First-principles data

r2SCAN meta-GGA gives Pd₃Au₂Al₂ (C2/m) a number of electrons in occupied 4d states per Pd atom of 9.4, a palladium 4d band centre (filled states only, Fermi level at zero) of -3.06 eV, a number of electrons in occupied 5d states per Au atom of 9.6, a gold 5d band centre (filled states only, Fermi level at zero) of -5.09 eV, a number of electrons in occupied 3p states per Al atom of 2.2 and an aluminum 3p band centre (filled states only, Fermi level at zero) of -4.15 eV.
r2SCAN+U predicts that AlCrF₆ (R3̄) has a magnetisation μ0M of 0.39 T.
r2SCAN+rVV10 predicts that C7H10FO7PS (P-1) has a V/N of 9 Å3/atom.
r2SCAN+U predicts that K3CaNi2F9 (P-3m1) has a maximum integrated spin magnetization within an atomic sphere of 1.74 Bohr magnetons.
r2SCAN meta-GGA predicts that Hf₄Ru₃Rh (Pmmm) has an average imaginary part of the interband relative permittivity (800–2500 nm) of 28.
r2SCAN+U gives Sr2Cu2CoAlO7 (Ima2) a V/N of 12 Å3/atom.
r2SCAN meta-GGA gives FrRb₅F₆ (C2/m) a formation enthalpy of -2.8 eV/atom.
r2SCAN+U predicts that henmilite (Ca₂Cu[B(OH)₄]₂(OH)₄) has a V/N of 8 Å3/atom.
r2SCAN meta-GGA predicts that Sc₃Pd₂ (P4/mbm) has an absorptive part of the interband relative permittivity at 0.5 eV of 110, an absorptive part of the interband relative permittivity at 0.75 eV of 59, an absorptive part of the interband relative permittivity at 1 eV of 36, an absorptive part of the interband relative permittivity at 1.25 eV of 33, an absorptive part of the interband relative permittivity at 1.5 eV of 22 and an absorptive part of the interband relative permittivity at 2 eV of 12.
r2SCAN+rVV10 predicts that La4CBi2 (I4/mmm) has an average Bader volume of La of 25.6 Å^3, an average Bader volume of C of 17.0 Å^3 and an average Bader volume of Bi of 50.8 Å^3.
r2SCAN meta-GGA gives Sr₂Zn₄InGa₃ (P4̄m2) a volume-normalized absorption cross section of a small nanosphere in water (400–700 nm) of 16 μm²/μm³ and a volume-normalized absorption cross section of a small nanosphere in water (700–1350 nm) of 6.5 μm²/μm³.
r2SCAN meta-GGA gives SrIrZnGa₂ (P4/mmm) an unscreened free-carrier plasma energy ħω_p of 2.89 eV, a position of the lowest plasmon resonance of 12.82 eV, an opaque-surface solar absorptance α_sol of 61 %, a VLT (10 nm film) of 32 %, a hyperbolic bandwidth of 0.00 eV and an average imaginary part of the interband relative permittivity (800–2500 nm) of 6.1.
r2SCAN meta-GGA predicts that MgFe₆Sn₆ (P6/mmm) has a computed Eg of 0.0 eV.
r2SCAN+rVV10 shifted to the HSE06 gap predicts that C₆H₆ONBr (P2₁) has a RI at 589 nm (vibration direction 21° from a) of 1.61, a refractive index nb at 589 nm of 1.83 and a refractive index at 21° from [001] at a wavelength of 589 nm of 2.04.
r2SCAN meta-GGA gives silver tetrafluoroaurate (AgAuF₄) (I4/mcm) a modulus of rigidity (G) of 15.5 GPa, a modulus of elasticity of 42.3 GPa, a Poisson coefficient of 0.36, a density ρ of 7.17 g/cm^3, a modulus of hydrostatic compression of 51.6 GPa and a universal anisotropic index of 0.28.
r2SCAN meta-GGA predicts that Sc3Au4Al2 (C2/m) has a density of states at the Fermi level of 0.46 per eV per atom.